Computed values

TaSe2, freestanding sheet, in-plane uniaxial ε = +1%, ⊥ shortest lattice translation
functional: WC
N(E) within ~0.2 eV of EF: 0.798 states/eV per atom
ΔE vs. the undeformed cell: 0.888 meV atom⁻¹
σ2D (uniaxial, tensile positive): 0.897 N/m

Cu2TlSe2 (I4/mmm)
functional: BLYP
N(E) within ~0.2 eV of EF: 0.652 states/eV per atom

CuO (P42/mmc), +1.2% biaxial strain in the (001) plane
functional: PBEsol
N(E) within ~0.2 eV of EF: 0.539 states/eV per atom
average vF: 3.095 10⁵ m/s
ΔE vs. the undeformed cell: 1.606 meV atom⁻¹
average in-plane stress (σxx + σyy)/2 (tensile > 0): 2.304 GPa

HgBiO2 (P4mm), at p = 8 GPa
functional: revPBE
N(E) within ~0.2 eV of EF: 0.890 states/eV per atom
average vF: 1.890 10⁵ m/s

PtPd3Ge4 (Pm), (001) in-plane biaxial strain of -3%, no out-of-plane cell relaxation
functional: MS2
N(E) within ~0.2 eV of EF: 0.277 states/eV per atom

HfNb2MoN4 (P2/m), (001) in-plane biaxial strain of +3%, no out-of-plane cell relaxation
functional: PBEsol
N(E) within ~0.2 eV of EF: 0.327 states/eV per atom
ΔE vs. the undeformed cell: 39.85 meV atom⁻¹
average in-plane stress (σxx + σyy)/2 (tensile > 0): 18.83 GPa

Ta3Ge2Si (P-3m1)
functional: LDA
N(E) within ~0.2 eV of EF: 0.668 states/eV per atom

Ga2NP (P-3m1)
functional: LDA
N(E) within ~0.2 eV of EF: 0.315 states/eV per atom
average vF: 9.473 10⁵ m/s

Li2Be2CTe (P4mm), at p = 20 GPa
functional: PBE
N(E) within ~0.2 eV of EF: 0.177 states/eV per atom

CuGe3Te4 (Cmmm), at p = 6 GPa
functional: r2SCAN
N(E) within ~0.2 eV of EF: 0.339 states/eV per atom

SnGePb6 (P-42m), at 6 GPa
functional: PBEsol
N(E) within ~0.2 eV of EF: 0.182 states/eV per atom

B2 PtAl
functional: PBE
N(E) within ~0.2 eV of EF: 0.334 states/eV per atom
average vF: 10.11 10⁵ m/s

CuSbTe2 (R3m)
functional: SCAN
N(E) within ~0.2 eV of EF: 0.407 states/eV per atom
average vF: 4.081 10⁵ m/s

CoAuAg2 (Pmm2)
functional: optB88-vdW
N(E) within ~0.2 eV of EF: 1.020 states/eV per atom
spin polarization near EF: -73.54 %
largest single-site spin moment (m_max): 1.789 μ_B

Au2InScF6 (Fm-3m)
functional: r2SCAN
N(E) within ~0.2 eV of EF: 0.345 states/eV per atom

WMoSe6 (P4/mmm)
functional: PBE
N(E) within ~0.2 eV of EF: 0.783 states/eV per atom

CaCuOS (Pmmm), at p = 20 GPa
functional: PBE
N(E) within ~0.2 eV of EF: 0.260 states/eV per atom
average vF: 5.965 10⁵ m/s

Rb4CuPBr3 (P-6m2), at p = 1 GPa
functional: PBEsol
N(E) within ~0.2 eV of EF: 0.228 states/eV per atom
spin polarization near EF: 8.80 %
largest single-site spin moment (m_max): 0.051 μ_B

PtNi3Ge2Si2 (Pm), (001) in-plane biaxial strain of +1.5%
functional: PBEsol
N(E) within ~0.2 eV of EF: 0.288 states/eV per atom
ΔE vs. the undeformed cell: 4.373 meV atom⁻¹
average in-plane stress (σxx + σyy)/2 (tensile > 0): 3.621 GPa

HfReS2Se2 (P3m1), (0001) in-plane biaxial strain of +3%
functional: r²SCAN+rVV10
N(E) within ~0.2 eV of EF: 0.461 states/eV per atom

NaTl-type NaIn
functional: MS2
N(E) within ~0.2 eV of EF: 0.245 states/eV per atom
average vF: 7.454 10⁵ m/s

ZrMoSe4 (P-6m2)
functional: LDA
remark: doubtful
N(E) within ~0.2 eV of EF: 0.219 states/eV per atom

Ta2Sn (P63/mmc), with the lattice vectors of Ta2Ga
functional: PBEsol
N(E) within ~0.2 eV of EF: 0.752 states/eV per atom

VHfS2Se2, freestanding sheet, uniaxially strained by +2% along a shortest lattice vector, transverse dimensions unchanged
functional: PW91
N(E) within ~0.2 eV of EF: 0.504 states/eV per atom
spin polarization near EF: 80.34 %
largest single-site spin moment (m_max): 1.078 μ_B

NbPtS4 (P2/m)
functional: LDA
N(E) within ~0.2 eV of EF: 0.612 states/eV per atom

PbSiCSn (R3m), with the lattice vectors of GeSiCSn
functional: LDA
N(E) within ~0.2 eV of EF: 0.325 states/eV per atom

TlGaPAs (R3m), with the lattice vectors of InGaPAs
functional: LDA
remark: doubtful
N(E) within ~0.2 eV of EF: 0.038 states/eV per atom

WSiC2 (P63mc), (11-20) in-plane biaxial strain of -2%
functional: PBEsol
N(E) within ~0.2 eV of EF: 0.449 states/eV per atom
ΔE vs. the undeformed cell: 13.92 meV atom⁻¹
average in-plane stress (σxx + σyy)/2 (tensile > 0): -9.684 GPa

rock salt TiN (Fm-3m)
functional: PBE
N(E) within ~0.2 eV of EF: 0.426 states/eV per atom
average vF: 7.010 10⁵ m/s

Co2Br3I (P-6m2)
functional: LDA
N(E) within ~0.2 eV of EF: 1.663 states/eV per atom
spin polarization near EF: -71.43 %
largest single-site spin moment (m_max): 1.099 μ_B

MoHfCN (R3m), with the lattice vectors of TiHfCN
functional: PBE
N(E) within ~0.2 eV of EF: 0.365 states/eV per atom
average vF: 5.370 10⁵ m/s

Al2O2Se (I4/mmm)
functional: LDA
N(E) within ~0.2 eV of EF: 0.135 states/eV per atom